PW91 gives PdAuSn8 [C222] a density of states within about 0.4 eV of the Fermi energy of 0.416 states/eV per atom. DFT (PBE) predicts that ordered Sr0.5Ca0.5CoO2 [P4/mmm, tetragonal] (2/2 SL) has a density of states within about 0.4 eV of the Fermi energy of 0.669 states/eV per atom, a spin polarisation in the vicinity of the Fermi level of -73.46 % and a highest spin moment of any atom of 1.847 Bohr magnetons. DFT (PBE) gives SnSiGe [Pmma] (1 + 1 superlattice) a density of states within about 0.4 eV of the Fermi energy of 0.120 states/eV per atom. DFT (PBEsol) gives CoNi3Si8 [C2/m] a density of states within about 0.4 eV of the Fermi energy of 0.185 states/eV per atom. LDA (VWN) gives palladium bromide [R-3m, rhombohedral] (remark: doubtful) a density of states within about 0.4 eV of the Fermi energy of 1.327 states/eV per atom. DFT (PBEsol) predicts that Co2 O2 Se1 Te1 Zn2 [P3m1, trigonal] (1/1 SL) (remark: doubtful: the average over energy may be far from the value at the Fermi level itself, and can even change the other way) has a density of states within about 0.4 eV of the Fermi energy of 0.682 states/eV per atom. DFT (PBE) gives ordered Sn0.25Ge0.75 [Pmn21, orthorhombic] a density of states within about 0.4 eV of the Fermi energy of 0.091 states/eV per atom. DFT (PBEsol) gives Fe1 Mn1 Ni2 [I-4m2, tetragonal] (remark: not the ground state) a density of states within about 0.4 eV of the Fermi energy of 1.562 states/eV per atom, a spin polarisation in the vicinity of the Fermi level of 4.71 % and a highest spin moment of any atom of 0.900 Bohr magnetons. DFT (PBE) gives NbVW2Ge4Si4 [Pmma] (2 + 2 superlattice) a density of states within about 0.4 eV of the Fermi energy of 0.312 states/eV per atom. DFT (PBEsol) predicts that In3 P1 Sb2 [P3m1, trigonal] has a density of states within about 0.4 eV of the Fermi energy of 0.069 states/eV per atom. DFT (r2SCAN) predicts that Ag1 Au1 Cu1 In1 [Pmm2, orthorhombic] (1/1 SL) has a density of states within about 0.4 eV of the Fermi energy of 0.272 states/eV per atom. vdW-DF-cx predicts that C2 Si1 W1 [P63mc, hexagonal] has a density of states within about 0.4 eV of the Fermi energy of 0.454 states/eV per atom. rev-vdW-DF2 predicts that Nb1 S1 Se1 [R3m, rhombohedral] has a density of states within about 0.4 eV of the Fermi energy of 0.702 states/eV per atom. optB88-vdW gives Cd2 Mn1 Ni1 O4 [P3m1, trigonal] (1/1 SL) (remark: not the ground state) a density of states within about 0.4 eV of the Fermi energy of 0.412 states/eV per atom, a spin polarisation in the vicinity of the Fermi level of -36.94 % and a highest spin moment of any atom of 4.267 Bohr magnetons. DFT (PBEsol) gives Au1 In1 Ni1 Pd1 [P3m1, trigonal] (remark: doubtful) a density of states within about 0.4 eV of the Fermi energy of 0.872 states/eV per atom. DFT (LDA) gives Pt1 S1 Se1 Sn1 Te2 [P3m1, trigonal] (1/1 SL) a density of states within about 0.4 eV of the Fermi energy of 0.416 states/eV per atom.